DFT results

| crystal | symmetry | functional | elastic tensor component C12 [GPa] | elastic tensor component C13 [GPa] | elastic tensor component C33 [GPa] | elastic tensor component C44 [GPa] | max. atomic spin moment ms [Bohr magnetons] | magnetocrystalline anisotropy energy (MAE, easy axis positive) [meV/atom] |
|---|---|---|---|---|---|---|---|---|
| Ge1 In1 Mn2 | No. 123 | PBEsol | 91.23 | 89.18 | 194.4 | 59.31 | 1.934 | 0.050 |